InAl [C2/m]
functional: HISS+SOC
remark: doubtful: it relaxed to a cell whose proportions differ from the given one's by over 8%
density of states within about 0.2 eV of the Fermi level: 0.329 states/eV per atom
mean Fermi velocity: 16.25 10⁵ m/s

MgLaRhSi₂ [I4̄m2, #119]
functional: PBEsol
density of states within about 0.2 eV of the Fermi level: 0.422 states/eV per atom
shear modulus (Hill average): 62.65 GPa
Young's modulus (Hill average): 158.4 GPa
elastic constant C11: 163.7 GPa
elastic constant C12: 88.54 GPa
elastic constant C13: 77.56 GPa

NiAl₂ [P6̄2m, #189], lattice fixed to that of IrAl₂
functional: PBEsol
density of states within about 0.2 eV of the Fermi level: 0.393 states/eV per atom

Ta₂CrFe [Fm3̄m, #225], ε_biax = +2% in the (001) plane
functional: TM
density of states within about 0.2 eV of the Fermi level: 0.370 states/eV per atom
mean Fermi velocity: 3.411 10⁵ m/s
energy relative to the unstrained cell: 18.43 meV/atom
mean in-plane stress, positive in tension: 10.08 GPa

Rh₂Al₃ [P3̄m1, #164], lattice fixed to that of Pt₂Al₃
functional: PBEsol
density of states within about 0.2 eV of the Fermi level: 0.592 states/eV per atom

La₂CoGaSb [P4/mmm, #123]
functional: HSE06
density of states within about 0.2 eV of the Fermi level: 0.436 states/eV per atom

β1-Cu₃Al [Fm3̄m, #225]
functional: LDA (VWN)
density of states within about 0.2 eV of the Fermi level: 0.265 states/eV per atom
mean Fermi velocity: 11.84 10⁵ m/s

La₄BiAsSb₂ [P2/m, #10]
functional: HISS+SOC
density of states within about 0.2 eV of the Fermi level: 0.070 states/eV per atom

Y₂Cu₃Zn [R3̄m, #166]
functional: r²SCAN
density of states within about 0.2 eV of the Fermi level: 0.655 states/eV per atom
Drude plasma energy (mean over directions): 4.592 eV
Drude plasma energy (in the basal plane): 4.571 eV
Drude plasma energy (along c): 4.633 eV
resistivity times mean free path, ρλ (mean over directions): 11.36 10⁻¹⁶ Ω m²
resistivity times mean free path, ρλ (in the basal plane): 11.31 10⁻¹⁶ Ω m²

Ba₂Pd₂SiGe₅ [Amm2, #38]
functional: PBEsol
density of states within about 0.2 eV of the Fermi level: 0.352 states/eV per atom

CaFe₂Al₃ [P4/mmm, #123], +3.38% [110]/[001] shear strain
functional: rev-vdW-DF2
density of states within about 0.2 eV of the Fermi level: 0.932 states/eV per atom
spin polarisation near the Fermi level: -55.71 %
largest spin moment on one atom: 0.541 μB
energy relative to the unstrained cell: 4.478 meV/atom
shear stress: 2.816 GPa

Mn₂Sb (dimanganese antimonide) [P4/nmm, #129]
functional: r²SCAN
remark: not the ground state
density of states within about 0.2 eV of the Fermi level: 0.587 states/eV per atom
spin polarisation near the Fermi level: -38.56 %
largest spin moment on one atom: 4.072 μB
experiment: ordered moment = 2.1 μB (for Mn, site I, neutron diffraction)